Q: What does r2SCAN+D3(BJ)-ATM give for Y2Ag2MgGa2 (space group P-1) (C2/m order)?
A: The D(E) averaged from about 0.4 eV below to about 0.4 eV above EF is 0.523 states/eV per atom.